Simulation summary

Crystal & Space group & System & Functional & Remark & Result \\
\hline
MnCo2Sn & Fm-3m & -1.5% biaxial strain in the (001) plane & r²SCAN & - & min. optical phonon freq. at Γ (imag. as negative) 203.2 cm-1 \\
monoclinic In2GaAlP4 & Pm & -2% [010] uniaxial strain & r²SCAN & - & min. optical phonon freq. at Γ (imag. as negative) 55.29 cm-1 \\
ScZrRuCo & P4mm & -1.2% biaxial strain in the (100) plane & PET-OMat-S (machine-learned potential) & - & min. optical phonon freq. at Γ (imag. as negative) 120.8 cm-1 \\
Pb4Cd2S3Se3 & C2/m & +2.25% uniaxial strain along [010] & PBEsol & - & min. optical phonon freq. at Γ (imag. as negative) -28.55 cm-1 \\
trigonal ordered HgSe0.75Te0.25 & P3m1 & - & r²SCAN & - & min. optical phonon freq. at Γ (imag. as negative) 15.78 cm-1 \\
tetragonal BiSbO4 (bismuth antimonate) & I4_1/a & - & HSE06 & - & min. optical phonon freq. at Γ (imag. as negative) 61.34 cm-1 \\
rhombohedral ordered Mg0.25Cd0.75S & R3m & -3% equibiaxial strain in (10-10) & HISS & - & min. optical phonon freq. at Γ (imag. as negative) 33.63 cm-1 \\
CdPbAs2 & I-42d & - & PET-OMat-S+D3(BJ) (machine-learned potential) & metallic, and in good metals electrons carry most of the heat; the lattice part leaves out scattering by electrons, so may be too high & min. optical phonon freq. at Γ (imag. as negative) 18.75 cm-1; average lattice thermal conductivity at 300 K 3.575 W/m-K; κ_L perpendicular to c at 300 K 3.616 W/m-K; c-axis phonon thermal conductivity κ_ph at T = 300 K 3.493 W/m-K; lattice thermal conductivity (κ_xx + κ_yy + κ_zz)/3 at 300 K with one isotope per element 3.603 W/m-K \\